diamond cubic Si in Fd-3m, B on Si's site next to N on Si's site, charge -1, C3v symmetry by RPBE at r2SCAN's lattice -> mean distance from N to 3 Si neighbours (for the defect's N, 64-site cell, one k-point) 1.858 Å, mean distance from B to 3 Si neighbours (for the defect's B, 64-site cell, one k-point) 2.017 Å